Compound	Theory	Remark	Cahill-Pohl minimum thermal conductivity at room temperature [W m⁻¹ K⁻¹]	Cahill minimum lattice thermal conductivity κ_min at high temperature [W m⁻¹ K⁻¹]	Longitudinal wave velocity [km/s]	Transverse elastic wave velocity [km/s]
amorphous Al35Ti7Te58 oxide	r2SCAN+rVV10	a learned potential made the glass	0.73	0.78	3.92	2.21
a-Si7Sb18Te70Se5	r2SCAN+rVV10	a learned potential made the glass; its conductivities tend to be high	0.23	0.23	2.17	1.15
amorphous Hf80Lu20 oxynitride with 50% N	r2SCAN+rVV10	a learned potential made the glass	0.85	0.94	4.68	2.37
a-(SnO2)0.396(ZrO2)0.286(MgO)0.22(Ga2O3)0.099	r2SCAN+rVV10	a learned potential made the glass	1.0	1.2	5.62	2.92
a-As18Sb22Se60	r2SCAN+rVV10	a learned potential made the glass; its conductivities tend to be high	0.26	0.26	2.21	1.14
amorphous In50Sn50 oxide	r2SCAN+rVV10	a learned potential made the glass	0.92	1.0	5.07	2.52
amorphous Hf62La38 oxide	r2SCAN+rVV10	a learned potential made the glass	0.79	0.85	4.42	2.26
amorphous Si65N25H10 at 2.243 g/cm³	r2SCAN+rVV10	a learned potential made the glass	1.2	1.5	7.71	4.61
a-Si18Sb19Te63	r2SCAN+rVV10	a learned potential made the glass; its conductivities tend to be high	0.24	0.24	2.26	1.23
a-Si64C11H25 (at.%, density 2.160 g/cm³)	r2SCAN+rVV10	a learned potential made the glass; the alloy has partly unmixed	1.2	1.5	7.40	4.27
a-(ZrO2)0.969(Al2O3)0.031	r2SCAN+rVV10	a learned potential made the glass	1.1	1.3	6.11	3.17
amorphous Ta74Al16Zr10 oxide	r2SCAN+rVV10	a learned potential made the glass	0.78	0.84	4.10	2.30